formula; symmetry; method; calculated energy band gap [eV]
AlCu2La2; #127; r2SCAN meta-GGA; 0.00
Co7Gd2B3; #191; r2SCAN meta-GGA; 0.00